{"compound": "Ga2GeAs2", "space_group": "R3m", "method": "r2SCAN", "modulus of rigidity [GPa]": 49, "tensile modulus [GPa]": 119}
{"compound": "orthorhombic Dy₃InSe₆", "space_group": "Pnnm", "method": "the study of doping limits (r2SCAN, against HSE06's band edges)", "CBM energy minus n-type Fermi-level pinning energy [eV]": 0.12}
{"compound": "LiCuI2", "space_group": "I-42d", "method": "HSE06+D3", "E_form [eV per atom]": -0.80}
{"compound": "rhombohedral Ba₄Te₃", "space_group": "R-3m", "method": "r2SCAN", "maximum local moment m_max [Bohr magnetons]": 0.06, "magnetic polarization J [T]": 0.00, "Fermi-level spin polarization magnitude [%]": 0.00, "energy of the lowest non-ferromagnetic order relative to the ferromagnetic state [meV per magnetic atom]": -59}
{"compound": "orthorhombic Pt₂CuB(100)", "space_group": "Pnma", "method": "r2SCAN", "specific surface energy [J m⁻²]": 1.49}
{"compound": "Ni3Pt8Be", "space_group": "P-3m1", "method": "r2SCAN", "calculated energy gap [eV]": 0.00}
{"compound": "ZrW3Re4N12", "space_group": "C2/m", "method": "PBEsol", "theoretical density [g/cm^3]": 11.77, "E_compound − E_competing phases [meV per atom]": -30, "total density of states (TDOS) at E_F [per eV per atom]": 0.33}
{"compound": "ZnBeS2", "space_group": "Pmc21", "system": "P on S's site", "method": "the study of a defect (r2SCAN+rVV10, along one configuration coordinate)", "acceptor emission bandwidth at RT [eV]": 0.36, "HR factor of the defect": 7.6}
{"compound": "monoclinic Ba₃SnGe₃Se", "space_group": "C2/m", "method": "r2SCAN", "theoretical density [g/cm^3]": 5.26, "cohesive energy (E_coh) [eV per atom]": 4.03}
{"compound": "tetragonal chalcocite (copper(I) sulfide)", "method": "r2SCAN+rVV10", "compression modulus [GPa]": 108}
{"compound": "orthorhombic BeZn₂P₆", "space_group": "Pna2₁", "method": "r2SCAN", "theoretical density [g/cm^3]": 3.24, "E_compound − E_competing phases [meV per atom]": 26, "cohesive energy (E_coh) [eV per atom]": 3.33}
{"compound": "orthorhombic Na₄TiO₄ (sodium orthotitanate)", "space_group": "Cmcm", "method": "PBE0", "E_form [eV per atom]": -2.15}
{"compound": "orthorhombic Hg₄TeS₃", "space_group": "Pmn2₁", "method": "HSE06", "calculated energy gap [eV]": 0.28}
{"compound": "rhombohedral Pt₇AuSb₁₆", "space_group": "R-3", "method": "r2SCAN+rVV10", "average formation energy E_f for a vacancy set [eV]": 2.13}
{"compound": "ZnGaAlGeN4", "space_group": "P21", "method": "r2SCAN", "compression modulus [GPa]": 192}
{"compound": "AgAu2TaTe4", "space_group": "P-42m", "method": "r2SCAN+rVV10", "cell volume per atom [Å³/atom]": 30.6}
{"compound": "orthorhombic Th₂ZrO₆(013)", "space_group": "Immm", "method": "r2SCAN", "specific surface energy [J m⁻²]": 0.93}
{"compound": "hexagonal ZnRe₃N₆(10-16)", "space_group": "P6₃/mcm", "method": "PBEsol", "specific surface energy [J m⁻²]": 1.35}
{"compound": "FeRuAl2", "space_group": "Fm-3m", "method": "r2SCAN", "theoretical density [g/cm^3]": 6.79, "E_compound − E_competing phases [meV per atom]": 112, "cohesive energy (E_coh) [eV per atom]": 5.00}
{"compound": "orthorhombic Cs₂Ga₂O(BO₃)₂", "space_group": "C222₁", "method": "r2SCAN", "E_form [eV per atom]": -2.29}
{"compound": "trigonal CoIr₇Au", "space_group": "P-3m1", "method": "r2SCAN", "mean specific surface energy of the Wulff polyhedron [J m⁻²]": 1.29, "surface area fraction of the dominant form on the equilibrium crystal shape [%]": 60, "flatness of the Wulff construction": 3.06, "Wulff shape elongation": 1, "Wulff crystal sphericity": 0.71, "formation energy at a particle size of 5 nm [eV per atom]": 0.246}
{"compound": "CaIr2Si2", "space_group": "P4/nmm", "system": "(001) surface", "method": "r2SCAN", "specific surface energy [J m⁻²]": 1.44}
{"compound": "YNi3B2", "space_group": "P6/mmm", "system": "(20-21) surface, no spin", "method": "r2SCAN", "vacuum work function [eV]": 3.69}
{"compound": "monoclinic Pb₄TiO₆", "space_group": "Cc", "method": "r2SCAN", "theoretical density [g/cm^3]": 7.72, "E_compound − E_competing phases [meV per atom]": 101, "cohesive energy (E_coh) [eV per atom]": 4.74}